Task: estimate the a learned potential, on slabs that it relaxed and DFT didn't result for SrCuO2 (space group Cmcm).
Answer: area-weighted surface energy of the Wulff shape (MLIP-relaxed slabs, no DFT relaxation) 0.89 J m⁻², percentage area of the dominant form in the equilibrium habit, from slabs optimised with a machine-learned interatomic potential and not DFT 50 %, flatness of the equilibrium crystal shape from slabs relaxed with a machine-learning potential rather than DFT 1, elongation of the equilibrium crystal shape from slabs relaxed with a machine-learned potential rather than DFT 1.11 and Wulff particle sphericity Ψ (surface slabs relaxed by a machine-learning force field, not DFT) 0.87

Q: What does a learned potential, on slabs that it relaxed and DFT didn't give for Mo5Si3C Nowotny phase (face: (0 0 1))?
A: The area-weighted surface energy of the Wulff shape (MLIP-relaxed slabs, no DFT relaxation) is 2.74 J m⁻², the percentage area of the dominant form in the equilibrium habit, from slabs optimised with a machine-learned interatomic potential and not DFT is 35 %, the flatness of the equilibrium crystal shape from slabs relaxed with a machine-learning potential rather than DFT is 1.06, the elongation of the equilibrium crystal shape from slabs relaxed with a machine-learned potential rather than DFT is 1, the Wulff particle sphericity Ψ (surface slabs relaxed by a machine-learning force field, not DFT) is 0.98 and the area fraction of {001} facets in the Wulff shape (MLIP-relaxed slabs, no DFT relaxation) is 2 %.

Q: What does a learned potential, on slabs that it relaxed and DFT didn't give for Ti2AlO5F (space group I4/m)?
A: The area-weighted surface energy of the Wulff shape (MLIP-relaxed slabs, no DFT relaxation) is 0.86 J m⁻², the percentage area of the dominant form in the equilibrium habit, from slabs optimised with a machine-learned interatomic potential and not DFT is 57 %, the flatness of the equilibrium crystal shape from slabs relaxed with a machine-learning potential rather than DFT is 1, the elongation of the equilibrium crystal shape from slabs relaxed with a machine-learned potential rather than DFT is 1.8 and the Wulff particle sphericity Ψ (surface slabs relaxed by a machine-learning force field, not DFT) is 0.87.

Q: What does a learned potential, on slabs that it relaxed and DFT didn't give for Na2Si6O13 (space group C2/c)?
A: The area-weighted surface energy of the Wulff shape (MLIP-relaxed slabs, no DFT relaxation) is 0.76 J m⁻², the percentage area of the dominant form in the equilibrium habit, from slabs optimised with a machine-learned interatomic potential and not DFT is 73 %, the flatness of the equilibrium crystal shape from slabs relaxed with a machine-learning potential rather than DFT is 4.59, the elongation of the equilibrium crystal shape from slabs relaxed with a machine-learned potential rather than DFT is 1.09 and the Wulff particle sphericity Ψ (surface slabs relaxed by a machine-learning force field, not DFT) is 0.62.

Q: What does a learned potential, on slabs that it relaxed and DFT didn't give for Mo2WSc (space group P4/nmm)?
A: The area-weighted surface energy of the Wulff shape (MLIP-relaxed slabs, no DFT relaxation) is 1.92 J m⁻², the percentage area of the dominant form in the equilibrium habit, from slabs optimised with a machine-learned interatomic potential and not DFT is 53 %, the flatness of the equilibrium crystal shape from slabs relaxed with a machine-learning potential rather than DFT is 2.35, the elongation of the equilibrium crystal shape from slabs relaxed with a machine-learned potential rather than DFT is 1 and the Wulff particle sphericity Ψ (surface slabs relaxed by a machine-learning force field, not DFT) is 0.80.

Task: estimate the a learned potential, on slabs that it relaxed and DFT didn't result for BiSc3N (space group Cmcm).
Answer: area-weighted surface energy of the Wulff shape (MLIP-relaxed slabs, no DFT relaxation) 1.09 J m⁻², percentage area of the dominant form in the equilibrium habit, from slabs optimised with a machine-learned interatomic potential and not DFT 44 %, flatness of the equilibrium crystal shape from slabs relaxed with a machine-learning potential rather than DFT 1.75, elongation of the equilibrium crystal shape from slabs relaxed with a machine-learned potential rather than DFT 1.01 and Wulff particle sphericity Ψ (surface slabs relaxed by a machine-learning force field, not DFT) 0.86

Q: What does a learned potential, on slabs that it relaxed and DFT didn't give for Bi2Ge4O11 (space group P42/m)?
A: The area-weighted surface energy of the Wulff shape (MLIP-relaxed slabs, no DFT relaxation) is 0.54 J m⁻², the percentage area of the dominant form in the equilibrium habit, from slabs optimised with a machine-learned interatomic potential and not DFT is 81 %, the flatness of the equilibrium crystal shape from slabs relaxed with a machine-learning potential rather than DFT is 1, the elongation of the equilibrium crystal shape from slabs relaxed with a machine-learned potential rather than DFT is 2.07 and the Wulff particle sphericity Ψ (surface slabs relaxed by a machine-learning force field, not DFT) is 0.76.

Q: What does a learned potential, on slabs that it relaxed and DFT didn't give for Al8DyLi4 (space group I4/mmm) (face: (0 0 1))?
A: The area-weighted surface energy of the Wulff shape (MLIP-relaxed slabs, no DFT relaxation) is 1.04 J m⁻², the percentage area of the dominant form in the equilibrium habit, from slabs optimised with a machine-learned interatomic potential and not DFT is 27 %, the flatness of the equilibrium crystal shape from slabs relaxed with a machine-learning potential rather than DFT is 1.14, the elongation of the equilibrium crystal shape from slabs relaxed with a machine-learned potential rather than DFT is 1, the Wulff particle sphericity Ψ (surface slabs relaxed by a machine-learning force field, not DFT) is 0.98 and the area fraction of {001} facets in the Wulff shape (MLIP-relaxed slabs, no DFT relaxation) is 2 %.